DFT results

(0001) W3As4Se12 surface (space group P31m)
functional: r2SCAN+rVV10
remark: may be polar
surface energy: 0.18 J/m2

CaNi4Ga2 (space group P42/mnm), (111) surface, no spin
functional: DFT-r2SCAN
surface energy: 1.58 J/m2

Co6PdPt (space group Fm-3m), (331) surface
functional: DFT-r2SCAN
surface energy: 2.25 J/m2

Cs10Rb2TiPb5Sn3S4 (space group P-1), (11-1) surface
functional: r2SCAN+rVV10
remark: perhaps lowered by a distortion
surface energy: 0.24 J/m2

(111) B2 FeRh surface (space group Pm-3m)
functional: DFT-r2SCAN
surface energy: 2.40 J/m2

NiSi2 (space group Fm-3m), (111) surface, no spin
functional: DFT-r2SCAN
surface energy: 1.14 J/m2

(101) TaMnAl surface (space group Cmcm)
functional: DFT-r2SCAN
surface energy: 2.35 J/m2

(0001) Li3CaCuTe3 surface (space group R3m)
functional: r2SCAN+rVV10
surface energy: 0.33 J/m2

ScCuGe (space group F-43m), (331) surface
functional: DFT-r2SCAN
surface energy: 1.75 J/m2

(01-12) LiNbO3-type MnSnO3 surface
functional: r2SCAN+U
remark: may be polar
surface energy: 1.40 J/m2

(110) LiCuTe surface (space group F-43m)
functional: r2SCAN+rVV10
surface energy: 0.41 J/m2

Ca3Zn2S5 (space group P3m1), (11-20) surface
functional: DFT-r2SCAN
surface energy: 0.59 J/m2

NbTc2 (space group I4/mmm), (116) surface
functional: DFT-r2SCAN
surface energy: 2.78 J/m2

(211) Hf2Si surface (space group I4/mcm)
functional: DFT-r2SCAN
surface energy: 2.27 J/m2

(111) NiPd2Zn surface (space group Fm-3m)
functional: DFT-r2SCAN
surface energy: 1.82 J/m2

(013) MgVSiO4 surface (space group Imma)
functional: r2SCAN+U
remark: may be polar
surface energy: 1.47 J/m2

TeO2 (space group Pbcn), (010) surface
functional: r2SCAN+D4
surface energy: 0.13 J/m2

(106) Ta3W surface (space group P4/mmm)
functional: DFT-r2SCAN
surface energy: 2.81 J/m2

(101) AgCu2SbS4 surface (space group I-42m)
functional: DFT-r2SCAN
surface energy: 0.35 J/m2

(10-17) Li2SrIn2Ge2 surface (space group R-3m)
functional: DFT-r2SCAN
surface energy: 0.59 J/m2

(001) AgFe2OF5 surface (space group Pmma)
functional: r2SCAN+U
remark: may be polar
surface energy: 1.18 J/m2

(103) BaCu2O2 surface (space group I41/amd)
functional: DFT-r2SCAN
surface energy: 0.73 J/m2

(101) BeGa2S4 surface (space group I-4)
functional: DFT-r2SCAN
remark: may be polar
surface energy: 0.60 J/m2

Cs35Au36 (space group P-6m2), (10-10) surface
functional: DFT-r2SCAN
surface energy: 0.19 J/m2

(01-12) Ta2WC3 surface (space group P-3m1)
functional: DFT-r2SCAN
surface energy: 1.42 J/m2

(011) PrH3 surface (space group Pnnm)
functional: DFT-PBEsol
surface energy: 0.72 J/m2

Ti2MoC3 (space group Pnma), (203) surface
functional: DFT-r2SCAN
surface energy: 1.56 J/m2

(0001) Co3H surface (space group P63/mmc), alt. termination
functional: DFT-r2SCAN
surface energy: 1.48 J/m2

(001) La4SbO4I surface (space group C2/m)
functional: r2SCAN+D4
surface energy: 0.73 J/m2

Co5Ga6 (space group Immm), (123) surface
functional: DFT-r2SCAN
surface energy: 1.54 J/m2

(0001) Co2NiZnGa2 surface (space group P-3m1)
functional: DFT-r2SCAN
surface energy: 1.94 J/m2

(010) Sr2RhO5 surface (space group Pna21)
functional: DFT-r2SCAN
surface energy: 0.93 J/m2